| crystal | space group | functional | remark | result |
|---|---|---|---|---|
| Zn6Se5O | P31m | HSE06 hybrid DFT | - | hole mass (harmonic mean over directions) 0.351 m_e |
| Ba$_3$Ga$_4$O$_9$ | R-3m | DFT (PBEsol) | doubtful | hole mass (harmonic mean over directions) 1.482 m_e |
| Ga$_4$AlAs$_5$ | I-4 | DFT-LDA | - | hole mass (harmonic mean over directions) 0.113 m_e |
| Mg3Se2Te | Imm2 | mBJ | doubtful | hole mass (harmonic mean over directions) 0.856 m_e |
| CsRb$_2$NaF$_4$ | Imm2 | r2SCAN meta-GGA | doubtful | hole mass (harmonic mean over directions) 4.320 m_e |
| rubidium orthovanadate (Rb$_3$VO$_4$) | P-43m | r2SCAN meta-GGA | doubtful | hole mass (harmonic mean over directions) 2.539 m_e |
| SrAg$_2$SiS$_4$ | I222 | DFT (PBEsol) | - | hole mass (harmonic mean over directions) 0.373 m_e; shear modulus (Hill average) 19.36 GPa; Young's modulus (Hill average) 51.93 GPa; Poisson's ratio (Hill average) 0.341; longitudinal speed of sound in a polycrystal 4.220 km/s |
| BaZnOSe | Cmcm | r2SCAN meta-GGA | - | hole mass (harmonic mean over directions) 0.617 m_e |
| Li$_3$VTe$_4$ | P-43m | DFT (PBEsol) | - | hole mass (harmonic mean over directions) 1.054 m_e; elastic constant C11 18.85 GPa; elastic constant C12 2.32 GPa; elastic constant C44 -0.07 GPa |
| MgZn$_3$Cl$_8$ | C2 | DFT (PBEsol) | - | hole mass (harmonic mean over directions) 1.374 m_e; shear modulus (Hill average) 4.34 GPa; Young's modulus (Hill average) 10.57 GPa; highest zone-centre vibration of the computed cell 365.2 cm⁻¹; energy of mixing from ZnCl2 and MgCl2 in the I-42d structure 0.541 meV/atom; Poisson's ratio (Hill average) 0.217 |
| CaSrICl$_3$ | R3m | DFT (PBEsol) | - | hole mass (harmonic mean over directions) 1.251 m_e; shear modulus (Hill average) 7.99 GPa; Young's modulus (Hill average) 21.10 GPa; elastic constant C11 40.13 GPa; elastic constant C12 18.97 GPa |
| Pb$_2$Ge$_3$SeTe$_4$ | Imm2 | r2SCAN meta-GGA | - | hole mass (harmonic mean over directions) 0.262 m_e |
| GaVO4 | I-4 | LDA+U | doubtful | hole mass (harmonic mean over directions) 4.471 m_e |
| BeMg3Te3S | Cm | DFT (PBEsol) | - | hole mass (harmonic mean over directions) 0.406 m_e; shear modulus (Hill average) 16.71 GPa; Young's modulus (Hill average) 44.66 GPa; highest zone-centre vibration of the computed cell 447.9 cm⁻¹; energy of mixing from BeMg3Te4 and BeMg3S4 in the Cm structure -0.439 meV/atom; Poisson's ratio (Hill average) 0.337 |
| SrPbSb$_2$O$_4$Cl$_2$ | Amm2 | DFT (PBEsol) | doubtful | hole mass (harmonic mean over directions) 2.804 m_e |
| MnSnF$_6$ | Fm-3m | MGGAC | not the ground state; doubtful | hole mass (harmonic mean over directions) 2.202 m_e |
| ScInN$_2$ | P3m1 | DFT (PBEsol) | doubtful | hole mass (harmonic mean over directions) 0.578 m_e |
| Ag2AlGaSe2Te2 | C2 | r2SCAN meta-GGA | - | hole mass (harmonic mean over directions) 0.358 m_e |
| Sr2TlIO6 | R3 | r2SCAN+D3(BJ) | doubtful | hole mass (harmonic mean over directions) 2.591 m_e |
| CuAg$_2$C$_3$N$_3$S$_3$ | Cm | r2SCAN meta-GGA | - | hole mass (harmonic mean over directions) 0.802 m_e; highest zone-centre vibration of the computed cell 2203 cm⁻¹; energy of mixing from CuCNS and AgCNS in the R3m structure 2.953 meV/atom |
| Ba$_2$SrS$_3$ | P-3m1 | EV93 | - | hole mass (harmonic mean over directions) 0.686 m_e |
| RbLiHgTe | F-43m | DFT (PBEsol) | - | hole mass (harmonic mean over directions) 0.539 m_e |
| Al$_6$Sn$_5$ | R-3c | DFT (PBEsol) | doubtful: the gap is so narrow that the bands may be inverted | hole mass (harmonic mean over directions) 0.082 m_e |
| FrCsAt$_2$ | P4/mmm | r2SCAN+rVV10+SOC | - | hole mass (harmonic mean over directions) 0.493 m_e |